Simulation summary

With HISS, we obtain for a neutral Zn-on-Pt antisite defect (Zn_Pt) in tetragonal Pt2CuZn (I4/mmm) (32-atom cell) a density of states within about 0.4 eV of the Fermi level of 0.226 states/eV per atom.
Calculations on tetragonal Sr2Pd4CuSi3 (P-4m2) with PBEsol yield a density of states within about 0.4 eV of the Fermi level of 0.517 states/eV per atom.
Calculations on monoclinic Y4Ir4Ga (C2/m) with PBEsol yield a density of states within about 0.4 eV of the Fermi level of 0.581 states/eV per atom.
Calculations on monoclinic Pd3Nb6S17Br (Cm) with optB88-vdW yield a density of states within about 0.4 eV of the Fermi level of 0.186 states/eV per atom.
Calculations on a neutral Mo-on-Nb antisite defect (Mo_Nb) (next to 4 Mo and 4 Nb) in cubic Nb2VMo (F-43m) (32-atom cell) with r2SCAN yield a density of states within about 0.4 eV of the Fermi level of 1.138 states/eV per atom.
With MS-PBEl, we obtain for a Si dopant on a Ge site (Si_Ge) (5-fold site) in orthorhombic LaCuNiGe2 (Cmme) (1 in 12) a density of states within about 0.4 eV of the Fermi level of 0.429 states/eV per atom.
With rVV10, we obtain for I substituting for Te (site 1 of 3) in Mo2V2S5Te3 (P3m1) (1 in 9) a density of states within about 0.4 eV of the Fermi level of 0.442 states/eV per atom, a spin polarisation near the Fermi level of -18.47 %, a net spin moment of the cell of 4.24 μB and a largest spin moment on one atom of 0.664 μB.
Calculations on a Mo dopant on a Fe site (Mo_Fe) in cubic FeIr3 (Pm-3m) (1 in 8) with r2SCAN yield a density of states within about 0.4 eV of the Fermi level of 0.801 states/eV per atom, a spin polarisation near the Fermi level of 20.96 %, a net spin moment of the cell of 26.96 μB and a largest spin moment on one atom of 3.380 μB.
Calculations on Nb substituting for V in D022 VPd3 (I4/mmm) (1 in 8) with r2SCAN yield a density of states within about 0.4 eV of the Fermi level of 0.827 states/eV per atom, a spin polarisation near the Fermi level of 35.40 % and a largest spin moment on one atom of 1.603 μB.
With r²SCAN+SOC, we obtain for Ti substituting for Nb (site 1 of 4) in Nb2W2CN3 (P3m1) (25% Ti) a density of states within about 0.4 eV of the Fermi level of 0.218 states/eV per atom.
Calculations on rhombohedral Ag3Al4 (R3) with vdW-DF2 yield a density of states within about 0.4 eV of the Fermi level of 0.328 states/eV per atom.
Calculations on a Cd dopant on a Zn site (Cd_Zn) in tetragonal Ba4AgZn (P4/mmm) (1 in 4) with vdW-DF2 yield a density of states within about 0.4 eV of the Fermi level of 1.087 states/eV per atom.